Simulation summary

When the Li_Be defect in wurtzite BeO (space group P63mc) (charge -1, no free-carrier scattering, 1e20 defects/cm³, averaged over directions) is calculated with HSE06 (partly with r2SCAN force constants) + T-matrix and Boltzmann transport (remark: the same calculation in r2SCAN missed its lab check on dopants that give free carriers; the defect's scattering is probably a little low), the κL (300 K, boundary MFP 20 nm) is 49.0 W/m·K, the κL (300 K, boundary MFP 100 nm) is 117 W/m·K and the κL (300 K, boundary MFP 1000 nm) is 199 W/m·K.
When F substituting for Ni in an off-center position in Ni2Si (space group Pnma) (the 4c Ni site whose nearest neighbor is Si at 2.32 Å) is calculated with PBEsol + defect scattering theory (remark: not checked against measurements), the isotropic average of the dilute-limit defect resistivity per at.% is 20.7 μΩ cm per at.%.
When ZrO2:Sr (6.25 cat%) in the monoclinic P21/c phase with compensating V_O on 3.12% of sites (clamped to the polar phase's (001) plane at +2% biaxial strain, in its own lowest orientation, one quasi-random Zr30Sr2O62 cell) is calculated with r2SCAN+rVV10 (remark: not checked against measurements; the monoclinic phase is strongly distorted), the mean strain-clamped static permittivity, electronic plus ionic is 20.6, the εzz(0) at fixed strain, z along the film normal, long and twofold axes perpendicular to z is 23.3, the average high-frequency dielectric constant ε∞ is 4.74, the lowest eigenvalue of the clamped static dielectric tensor is 17.9, the intermediate principal static dielectric constant at constant strain is 20.5 and the highest principal static k value at fixed strain is 23.4.
When the etch step *Rh + *Cl → RhCl(g) (the Rh is an adatom, and takes Cl from the terrace) on Rh(111) whose terrace holds 1.0 Cl atoms per nm² (0.99 nm² cell) is calculated with r2SCAN+rVV10 (remark: not checked against measurements; its electronic state is in doubt; r2SCAN+rVV10's magnetism here may be an artefact; the open-shell product is less sure), the reaction energy including product desorption is 4.25 eV and the energy to desorb the gaseous product is 4.23 eV.
We ran one-shot HSE06 on r2SCAN+rVV10 orbitals and geometries on a substrate-free ZrO2 film 2 cation layers thick, cut parallel to the (001) plane of the monoclinic P21/c crystal (in-plane lattice relaxed, with areas as cut, bare) (remark: not checked against measurements; the film left that phase as it relaxed, and what it became depends on the search; the k-mesh can miss a band edge) and found that its average ionization potential of the two surfaces is 9.36 eV, its electron affinity averaged over both surfaces is 3.03 eV and its calculated band gap (counting any surface states) is 6.33 eV.
When monolayer PtS2 on a polar monolayer of CuInP2S6 (√3×√3 on 1×1 cells, rotated by 30°, the polar layer strained to fit, the polar layer's dipole towards PtS2, which lies on its side with the Cu) is calculated with HSE06-D3(BJ) on r2SCAN+rVV10 geometries (remark: not checked against measurements), the electrostatic potential step ΔV (upper minus lower vacuum) is 0.513 V.
We ran ωB97M-V/SMD//B3LYP-D4 on aqueous Si-F bond hydrolysis in the fluorinated SiO2 cluster model Si(OSiH3)2(OH)-F with HF assistance (3 further explicit waters, etchant at 1 mol/L, associative path) (remark: this method missed its lab check) and found that its free energy of activation ΔG_act (25 °C, max. rise from reactants or any prior minimum) is 75.7 kJ mol⁻¹, its log10 of the per-bond transition state theory rate in s⁻¹ at 25 °C in 1 M etchant is -0.5 and its log_10 of the per-bond second-order Eyring rate constant (M⁻¹ s⁻¹) at 25 °C in the dilute limit is -0.5.
When an O atom (bonded to 2 In and 1 Ga; 3.52 Å from the defect) at interstitial H (charge +1; as a hydroxyl; nearest metals Ga at 2.5 Å, In at 2.7 Å, In at 3.0 Å, In at 3.3 Å and Zn at 3.5 Å) in a-InGaZnO (In:Ga:Zn = 2:1:1) is calculated with LAK on r2SCAN geometries (remark: such values missed their lab check; a learned potential made the glass), the NQCC C_Q for ¹⁷O is 4.08 MHz.
We ran rev-vdW-DF2 with HSE06 band edges on the Zn_Zr defect in ZrSiO4 (space group I41/amd) (with the pure elements as reservoirs) (remark: not checked against measurements) and found that its midgap formation energy is 7.77 eV and its energetically most favorable charge state, Fermi level halfway between VBM and CBM is -2 e.
When interstitial P in BN (space group F-43m) is calculated with DD-RSH-CAM (remark: a lower state may be missing; a further charge may be stable; this method missed its lab check), the lowest charge state that is stable is -1 e.
We ran rev-vdW-DF2 on the reaction Si3H8* → SiH3SiH2SiH2* + H* on Ru/Si-terminated CsCl-type RuSi(110) (remark: this method missed its lab check; the surface itself rearranges; it probably has a faster way to split) and found that its ETS − E(gas-phase reactant) is -3.13 eV.
We ran r2SCAN with half a core hole on an O atom (neighbours In at 2.13 Å (which has 5 O), In at 2.15 Å (6 O), In at 2.16 Å (6 O)) in InGaZnO4 (amorphous, low density, 5.24 g/cm³) (defect-free, quenched sample 2, 1 eV broadening, energy scale calibrated to ZnO's measured peak) (remark: such values missed their lab check; a learned potential made the glass) and found that its E_onset (O K-edge, σ = 0.25 Mb) is 531.25 eV, its O K-edge XAS intensity-weighted average energy (IWAE, 528–548 eV) is 538.29 eV, its O K-edge NEXAFS peak position (1st of 3) is 533.4 eV, its photon energy of O K-edge absorption peak 2 of 3 is 539.0 eV and its O K-edge absorption peak energy (3rd of 3 peaks) is 544.0 eV.
We ran r2SCAN molecular dynamics on the recoil ejection of Cl from the surface of Cl/Si(100)-(2×1) (two Cl per dimer, one on each atom) (kick 25° from the outward normal at a random open azimuth to the Cl atom, which has 1 Cl-Si bond to the surface and is outermost, 1.18 nm² cell at 0 K, one trajectory after a recoil of 5.119 eV) and found that its ΔE_pot(t = 12.07 fs) is 1.25 eV, its ΔE_pot(t = 25.04 fs) is 2.45 eV, its ΔE_pot(t = 44.82 fs) is 3.62 eV, its ΔE_pot(t = 67.36 fs) is 4.13 eV and its ΔE_pot(t = 95.19 fs) is 4.23 eV.
We ran optB88-vdW//rev-vdW-DF2 on the dissociation step cyclo[C(CH2CH3)(SiCl)CHCHCHCH]_ads → CpEt_ads + SiCl_ads on the NiSi2(111) slab terminated by Si (remark: the same calculation in rev-vdW-DF2 missed its lab check; no saddle, as the path falls straight to the products) and found that its energy barrier of the proposed pathway from the adsorbed reactant is 0.34 eV.
When a single gas-phase pair of neutral N and Ti atoms (lowest electronic state found, relative to the separate atoms) is calculated with scalar-relativistic LDA (remark: not checked against measurements), the interaction potential at an internuclear distance of 0.8 Å is 58.53 eV, the interaction potential at an internuclear distance of 0.9 Å is 29.38 eV, the interaction potential at an internuclear distance of 1 Å is 13.19 eV, the interaction potential at an internuclear distance of 1.1 Å is 3.915 eV, the interaction potential at an internuclear distance of 1.2 Å is -1.582 eV and the interaction potential at an internuclear distance of 1.3 Å is -4.804 eV.
We ran harmonic transition-state theory on r2SCAN+rVV10//rev-vdW-DF2 on the elementary step Al(CH3)Cl2* + * → Al(CH3)Cl* + Cl* on Mo(111) (remark: the same calculation in rev-vdW-DF2 missed its lab check on barriers) and found that its log10 of the forward rate constant in s⁻¹ at 200 °C is 9.6, its log10 of the forward rate constant in s⁻¹ at 300 °C is 10.0, its log10 of the forward rate constant in s⁻¹ at 400 °C is 10.4, its common logarithm of the rate constant of the back reaction in s⁻¹ per site, at 300 °C and unit coverages is 8.1 and its log10 of the reaction probability per incident gas molecule at 300 °C is 0.0.
When Ga-doped 4H-SiC (P6₃mc, 3.0×10²¹ cm⁻³, 6.25% of C sites substituted) (periodic array of neutral dopants, site beside 4 Si (hexagonal), at the undoped r2SCAN lattice, site symmetry 3m, no spin-orbit coupling) is calculated with LAK on r2SCAN geometries (remark: not checked against measurements; another form is close in energy, and other methods may prefer it; the valence band edge is ill-defined), the doping-induced shift of the lowest level of the split valence band edge (majority spin) is -0.273 eV, the share of the majority-spin VBM spectral weight carried by the lowest split level is 69 %, the shift due to doping of the second-lowest majority-spin level arising from the splitting of the valence band maximum (VBM) is 2.368 eV and the share of the valence-band-edge spectral weight in its second-lowest split component (majority spin) is 21 %.
We ran a mean-field microkinetic model on RPBE//rev-vdW-DF2 (worse than guessing on published processes) on thermal atomic layer deposition of PtSi from sequential Pt(CH2CHCH2)2 and SiH3Cl pulses on the silicon-terminated PtSi(011) surface (lattice parameters b < a < c) (doses: 10 Pa for 2 s then 100 Pa for 10 s, with 5 s purges) (remark: this model missed its lab check; growth from the precursor alone may be false; the model has no sink for the precursor's carbon, so any that stays limits growth; some by-products' volatility is assumed; saturation is unsure, as dense layers rebuild the surface; self-limited growth, with solid C favoured; not yet steady) and found that its net Pt deposition per ALD cycle at 400 °C is 0.15 atoms/nm² and its net Si deposition per ALD cycle at 400 °C is 0.15 atoms/nm².
When the Na_Ga defect in monoclinic Ga2O3 (charge -2, on the Ga site with 6 O at 1.94 to 2.07 Å, atom: O with 2 Ga at 1.78 Å and 1 Na at 2.11 Å, 2.1 Å from the defect) is calculated with PBEsol ΔSCF on r2SCAN geometries (remark: such values missed their lab check), the O 1s BE shift referenced to the same crystallographic site in the pristine host is -1.64 eV and the ΔEB(O 1s) relative to the perfect-crystal O site average is -1.53 eV.
When As-doped 4H-SiC (P6₃mc, 3.0×10²¹ cm⁻³, 6.25% of C sites substituted) (periodic array of neutral dopants, site beside 4 Si (hexagonal), at the undoped r2SCAN lattice, site symmetry 3m) is calculated with r2SCAN (remark: not checked against measurements; another form is close in energy, and other methods may prefer it), the strain along the c axis if the cell were allowed to relax is 1.738 %, the relative linear expansion perpendicular to c expected on cell optimization is 1.512 %, the (Δa/a)/N_dopant is 5.25 Å3 and the calculated ΔEg from dopant-induced strain only is -0.008 eV.
We ran r2SCAN on the Σ5 (310)[001] symmetric tilt coincidence-site-lattice boundary in CsCl-type NiAl with Ag occupying the Al site (substituting on the most open Al site, one solute atom per 0.78 nm²) (remark: not checked against measurements) and found that its energy of the segregated solute minus that of the solute on a substitutional site in bulk NiAl is -0.63 eV.
We ran rev-vdW-DF2 on Ru(dmbd)(CO)3 adsorbed on Ru(10-15) (dmbd: 2,3-dimethylbutadiene) and found that its change in zero-point energy upon adsorption is -0.05 eV, its net Bader charge of the adsorbate is -1.55 e, its adsorption-induced work function shift Δφ for a surface area of 1.69 nm² per adsorbate is -0.49 eV and its highest adsorbate normal-mode frequency (harmonic approximation) is 3122 cm⁻¹.
We ran r2SCAN on Si at the coincidence interface of Mo(001) with TiN(001) (one solute atom per 0.79 nm², matched at 8:9 surface cells, rotated by 45°, TiN strained by -0.7% and -0.7%) (remark: not checked against measurements; an idealized interface, with no sites tried inside the TiN) and found that its free-surface segregation energy in molybdenum, solute on the Mo fracture surface, referenced to a bulk substitutional site (negative if bound) is -1.94 eV.
When a single gas-phase pair of neutral Ca and Y atoms (lowest electronic state found) is calculated with scalar-relativistic r2SCAN, the relative energy E_rel of the second-lowest vs. the lowest electronic configuration found at 2.2 Å is 0.14 eV, the relative energy E_rel of the second-lowest vs. the lowest electronic configuration found at 2.4 Å is 0.22 eV, the relative energy E_rel of the second-lowest vs. the lowest electronic configuration found at 2.6 Å is 0.36 eV and the relative energy E_rel of the second-lowest vs. the lowest electronic configuration found at 2.8 Å is 0.56 eV.